At the PBEsol level, Zr2Au2In (P4/mbm) shows a density of states N(E) averaged over approximately E_F ± 0.2 eV of 0.606 states/eV per atom.

According to LDA, Sc₃LaB (Pm3̄m) has a density of states N(E) averaged over approximately E_F ± 0.2 eV of 1.397 states/eV per atom, an arithmetic mean of the Voigt and Reuss shear moduli of 27.49 GPa, a polycrystalline Young's modulus (Hill) of 72.71 GPa, a C11 of 133.5 GPa, a C12 of 35.57 GPa and a C44 of 18.30 GPa.